Computed values

1. 4H-SiC (P63mc), Re on Si's site, 4H polytype, charge +2, spin 1/2, on the quasi-cubic site of Si, about C1 symmetry, nucleus: Re with 4 C at 1.94 to 1.95 Å, part of the defect and with the most spin: DD-PBE0 on HSE06 geometries local spin population from Voronoi analysis 0.674 electrons
2. m-HfO2, substitutional Nb on the Hf site neighboring substitutional Lu on the Hf site, charge -1, spin 1/2, about C1 symmetry, nucleus: Lu with 7 O at 2.15 to 2.34 Å, part of the defect, 3.29 Å from the atom with the most spin: r2SCAN on HSE06 geometries local spin population from Voronoi analysis 0.000 electrons
3. α-Al2O3 (R-3c, #167), substitutional Ta on the Al site, charge 0, spin 1, about C3 symmetry, nucleus: Al with 6 O at 1.84 to 1.98 Å, 3.57 Å from the atom with the most spin, mean of 3 alike: DD-PBE0 on HSE06 geometries local spin population from Voronoi analysis 0.004 electrons
4. wurtzite GaN (P6_3mc, #186), substitutional Mo on the Ga site, charge +1, spin 1, about C3v symmetry, nucleus: Mo with 4 N at 1.97 to 2.02 Å, part of the defect and with the most spin: r2SCAN on HSE06 geometries local spin population from Voronoi analysis 1.522 electrons
5. cubic Y2O3, substitutional N on the O site neighboring substitutional F on the O site, charge +1, spin 1/2, about C1 symmetry, nucleus: Y with 4 O at 2.16 to 2.30 Å, 1 N at 2.31 Å and 1 F at 2.53 Å, 2.31 Å from the atom with the most spin: DD-PBE0 on HSE06 geometries local spin population from Voronoi analysis -0.004 electrons
6. m-ZrO2, substitutional Nb on the Zr site neighboring substitutional C on the O site, charge -2, spin 1/2, on the O site with 4 Zr at a mean 2.21 Å, about C1 symmetry, nucleus: Zr with 6 O at 2.08 to 2.30 Å and 1 C at 2.15 Å, 3.3 Å from the atom with the most spin: DD-PBE0 on HSE06 geometries local spin population from Voronoi analysis 0.001 electrons
7. diamond cubic Si (Fd-3m, #227), substitutional Ga atom neighboring a substitutional Au atom, charge 0, spin 1, about C3v symmetry, nucleus: Ga with 3 Si at 2.39 Å and 1 Au at 2.66 Å, part of the defect, 2.66 Å from the atom with the most spin: r2SCAN on HSE06 geometries (remark: the ground state is unsure) local spin population from Voronoi analysis 0.023 electrons
8. zinc-blende GaAs (F-43m, #216), substitutional O on the As site neighboring substitutional N on the As site, charge 0, spin 1/2, about Cs symmetry, nucleus: Ga with 1 N at 2.07 Å and 2 As at 2.55 Å, with the most spin: r2SCAN on HSE06 geometries (remark: this charge is never the stable one) local spin population from Voronoi analysis 0.400 electrons
9. 2H-AlN, substitutional Y on the Al site neighboring substitutional Sc on the Al site, charge -1, spin 1/2, about C1 symmetry, nucleus: Sc with 4 N at 2.04 to 2.11 Å, part of the defect and with the most spin: r2SCAN on HSE06 geometries local spin population from Voronoi analysis 0.333 electrons
10. beta-Si3N4 (P6_3/m, #176), interstitial Rh atom, charge -2, spin 1/2, about C3h symmetry, nucleus: Si with 4 N at 1.77 to 1.85 Å and 1 Rh at 2.47 Å, 2.47 Å from the atom with the most spin, mean of 3 alike: r2SCAN on HSE06 geometries (remark: this charge is never the stable one) local spin population from Voronoi analysis 0.063 electrons
11. ordered Hf0.5Zr0.5O2 (Pc, #7), substitutional Cr on the Hf site, polar orthorhombic phase, Hf and Zr in alternate (001) planes, charge 0, spin 1, about C1 symmetry, nucleus: Cr with 6 O at 1.79 to 2.15 Å, part of the defect and with the most spin: DD-PBE0 on HSE06 geometries local spin population from Voronoi analysis 2.047 electrons
12. rutile SnO2, substitutional In on the Sn site neighboring substitutional F on the O site, charge +1, spin 1/2, about Cs symmetry, nucleus: F with 2 Sn at 2.16 to 2.17 Å and 1 In at 2.32 Å, part of the defect, 3.33 Å from the atom with the most spin: PBEsol on HSE06 geometries local spin population from Voronoi analysis 0.000 electrons
13. tetragonal HfSiO4 (I4_1/amd, #141), missing O atom neighboring substitutional La on the Hf site, charge +2, spin 1/2, about C1 symmetry, nucleus: Si with 4 O at 1.61 to 1.65 Å, 2.88 Å from the atom with the most spin: DD-PBE0 on HSE06 geometries (remark: the defect's images may have set the spin's place) local spin population from Voronoi analysis -0.004 electrons
14. periclase (MgO), substitutional Tc on the Mg site, charge 0, spin 1/2, about D4h symmetry, nucleus: Tc with 6 O at 2.15 to 2.21 Å, part of the defect and with the most spin: DD-PBE0 on HSE06 geometries local spin population from Voronoi analysis 0.842 electrons
15. cubic GaP, missing Ga atom neighboring substitutional N on the P site, charge -2, spin 1/2, about C1 symmetry, nucleus: P with 4 Ga at 2.36 to 2.41 Å, 3.96 Å from the atom with the most spin: r2SCAN on HSE06 geometries local spin population from Voronoi analysis 0.041 electrons
16. cubic C (Fd-3m, #227), substitutional S atom, charge +1, spin 1/2, about C3v symmetry, nucleus: C with 4 C at 1.53 to 1.54 Å, 3.82 Å from the atom with the most spin, mean of 3 alike: r2SCAN on HSE06 geometries local spin population from Voronoi analysis 0.012 electrons